r²SCAN predicts that Hf6Pd2CuAl3 (No. 166) has a bulk modulus K of 136 GPa. r²SCAN gives In34GaBi33O (P1) a bulk modulus K of 28 GPa. r²SCAN predicts that Ba3Ir4Zn4 (No. 217) has a bulk modulus K of 82 GPa. r²SCAN predicts that TaNbC (No. 62) has a bulk modulus K of 255 GPa. r²SCAN+U predicts that NiTi13Ge2O32 (No. 71) has a bulk modulus K of 236 GPa. r²SCAN+rVV10 gives ZrNbTe8 (P4/mcc) a bulk modulus K of 38 GPa. r²SCAN+rVV10 gives Al5Sb3Te3 (No. 24) a bulk modulus K of 41 GPa. r²SCAN predicts that AlB4C6N2 (Amm2) has a bulk modulus K of 107 GPa. r²SCAN gives TiVRe10N6 (No. 156) a bulk modulus K of 396 GPa. r²SCAN+rVV10 gives K2Zn3Sb3 (No. 193) a bulk modulus K of 24 GPa. r²SCAN predicts that DyTm3O6 (Ibca) has a bulk modulus K of 163 GPa. r²SCAN gives Hf2MnHg2 (No. 139) a bulk modulus K of 103 GPa. r²SCAN predicts that Nb5Ru3 (No. 229) has a bulk modulus K of 234 GPa. r²SCAN+rVV10 gives Ba2MgZn3As4 (No. 132) a bulk modulus K of 54 GPa. r²SCAN gives BaNb2O4 (P63/mmc) a bulk modulus K of 152 GPa. r²SCAN+rVV10 predicts that cubic InN has a bulk modulus K of 143 GPa. As measured, InN (wurtzite, P63mc) has a bulk modulus of 125.5 GPa (X-ray diffraction).